Computed values

Mo(110), with half a layer of O in threefold hollows (2×1), then modified (added Cl: 3.6 per nm²), recoil ejection of Cl from the surface, T = 0 K, cell area A = 1.12 nm², E$_{recoil}$ = 4.289 eV, outward and ⊥ surface, outermost Cl bound to 3 substrate Mo atoms, single trajectory / r2SCAN molecular dynamics / maximum restoring force on the Cl atom 2.22 eV/Å / outward normal displacement of Cl at peak force 0.68 Å / exit angle relative to the surface normal as the chlorine breaks free 1 ° / kinetic energy of Cl parallel to the surface at the moment of escape 0.00 eV / kinetic energy E$_k$ of the slab as the chlorine atom comes free of the surface 0.11 eV / greatest atomic displacement in the substrate at the instant the recoiling Cl escapes 0.12 Å